r²SCAN+U+rVV10 gives VSbO$_{5}$ [C2/c] a formation energy of -1.9 eV/atom. DFT (LDA) predicts that Mg6Nb21C26 [Fm-3m] has a density of 6.83 g/cm³, an energy above competing phases of 117 meV/atom and a states at Fermi level of 0.36 per eV per atom. DFT-r2SCAN gives Ba2BiZnO6 [Fm-3m] a magnetic moment of 0.1 μB/atom. DFT-PBEsol predicts that AlIr$_{3}$Si$_{3}$ [P4$_{1}$] has a density of 11.06 g/cm³, an energy above competing phases of 67 meV/atom and a states at Fermi level of 0.02 per eV per atom. ensemble Monte Carlo (on r²SCAN's valleys corrected by HSE06) predicts that ordered InAs$_{0.125}$P$_{0.875}$ [Pm] (bands: hse06, direction: fastest, kelvin: 300, field: 100, length: 50) has a maximum drift velocity of electrons of 2.50 10⁷ cm/s, a field at which electrons reach 90% of their maximum velocity of 7.4 kV/cm, a field at the electrons' peak velocity of 10 kV/cm, a fall of the electrons' velocity between the field of its maximum and twice that field of 36 %, a drift velocity of electrons at 100 kV/cm of 0.59 10⁷ cm/s and a mean energy of electrons at 100 kV/cm of 0.772 eV. DFT-r2SCAN gives AlZn$_{3}$AsS$_{3}$ [Pmn2$_{1}$] a density of 4.01 g/cm³, an energy above competing phases of 23 meV/atom and a cohesive energy of 3.34 eV/atom. DFT-r2SCAN predicts that the (001) surface of Pb$_{3}$Rh$_{8}$Sc$_{6}$ [P4/mmm] has an adsorption energy of whole H2O in r2SCAN of -0.11 eV. DFT-r2SCAN gives the (11$\bar{2}$0) surface of W$_{18}$C$_{19}$ [P$\bar{6}$] a surface energy of 3.3 J/m2. DFT-r2SCAN predicts that the (001) surface of TiHfSr$_{2}$O$_{6}$ [P2$_{1}$/c] has a surface energy of 1.3 J/m2. r²SCAN+rVV10, against HSE06's band edges predicts that Sb on Te's site in Si4Te5Se3 [P21/c] has a defect's deepest level, from the nearer band edge of 1.02 eV, a defect's donor level, below the conduction-band bottom of 1.77 eV, a defect's acceptor level, above the valence-band top of 1.17 eV, a defect's classical barrier to capture of 1.37 eV and a peak energy of the acceptor's emission of 0.99 eV. PET-MAD corrected by r²SCAN, by classical dynamics gives Ta$_{4}$Ag$_{3}$S$_{8}$ [P6$_{3}$mc] (element: Ag, temperature: 600, vacancies: 0) a log tracer diffusion coefficient of Ag (or its upper limit) at 600 K in the perfect crystal of -4.75 log₁₀ of cm²/s and an activation energy of Ag's diffusion in the perfect crystal, in dynamics under a potential corrected by DFT of 0.15 eV. DFT-r2SCAN predicts that Ga$_{2}$Mg$_{2}$Se$_{5}$ [P$\bar{3}$m1] has an electronic permittivity by r2SCAN of 6.26. DFT (LDA) gives BeZn$_{23}$S$_{23}$ [P1] a density of 4.29 g/cm³ and an energy above competing phases of 45 meV/atom. DFT-PBEsol gives Al$_{32}$Co$_{15}$Zr$_{12}$ [P4/mmm] a volume of 15 Å³/atom. DFT-r2SCAN predicts that Co$_{2}$FeMn [P4/mmm] has a spin polarisation of the current, negative for the minority spin of 77 %, a highest plasma frequency of any direction of 4.48 eV, a resistivity times mean free path of 14.1 10⁻¹⁶ Ω m², a resistivity times mean free path, along the worst axis of 14.8 10⁻¹⁶ Ω m², a root-mean-square Fermi velocity of 4.28 10⁵ m/s and a plasma frequency along c of 4.48 eV. r²SCANh gives LiZn$_{5}$V$_{5}$O$_{21}$S [P1] (NSP calculation) a computed least direct gap of 3.76 eV and a density of 4.07 g/cm³.